DFT results

Q: What does DFT-PBE give for CsNbTe3 (cesium niobium telluride) [P6_3mc, no. 186]?
A: The computed band gap is 0.0 eV.